Simulation summary

| Crystal | Space group | System | Theory | Remark | Result |
|---|---|---|---|---|---|
| tetragonal Co1 Ge2 Hf2 | P4/mbm, #127 | (100) surface plane, 12.4 Å slab | DFT (LDA) | - | D(E) averaged from about 0.2 eV below to about 0.2 eV above EF 0.424 states/eV per atom |
| Rb2Ag2HfTe4 | C222 | - | DFT-PBEsol | - | average volume per atom 33.5 A^3/atom |
| tetragonal Ba2 Co1 O6 Pt1 | I4/mmm, #139 | W on the Pt site, 1/4 substitution | DFT-PBEsol | not the ground state | D(E) averaged from about 0.4 eV below to about 0.4 eV above EF 0.513 states/eV per atom; DOS spin polarization near EF -70.56 %; total spin magnetic moment of the cell 18 Bohr magnetons; maximum site-projected spin moment 2.764 Bohr magnetons |
| rhombohedral As3 Be4 Na1 | R-3m, #166 | neutral As vacancy (8-fold site), 32-atom supercell, elemental reference states | DFT-HSE06 | doubtful: it includes the strain energy of another functional's geometry | defect formation enthalpy ΔHf 3.26 eV |
| trigonal Ni1 Pt1 | P3m1, #156 | (11-20) surface plane, 4.0 Å slab | DFT-HSE06 | doubtful: it includes the strain energy of another functional's geometry | surface formation energy 1.90 J/m^2 |
| cubic Cu1 Hf1 Ir1 Sc1 | F-43m, #216 | (110) surface plane, 11.4 Å slab | DFT-PBEsol | - | work function Φ 3.91 eV |
| tetragonal Ge1 Ni6 Ti1 | P4/mmm, #123 | - | DFT-HSE06 | - | D(E) averaged from about 0.4 eV below to about 0.4 eV above EF 0.264 states/eV per atom |
| hexagonal C1 Mo1 N1 Ti1 | P63mc, #186 | neutral N vacancy, 32-atom supercell, elemental reference states | DFT-PBEsol | - | defect formation enthalpy ΔHf 2.53 eV |
| wurtz-stannite Li2CdGeO4 | - | Bi on the Ge site, 1/4 substitution | DFT-PBEsol | - | total spin magnetic moment of the cell 0.925 Bohr magnetons; maximum site-projected spin moment 0.166 Bohr magnetons |
| AuCuSeS3 | P21/m | (001) surface, 22.9 Å film | HSE03+SOC | - | electron affinity (EA) 4.43 eV |
| orthorhombic Au1 C4 Nb8 Sn3 | Imm2, #44 | - | PET-OMat-S (machine-learned potential) | - | B0 164 GPa |
| orthorhombic Ge1 Rh1 Y1 | Pnma, #62 | - | DFT (LDA) | doubtful: it includes the strain energy of another functional's geometry | E_form -1.03 eV atom⁻¹ |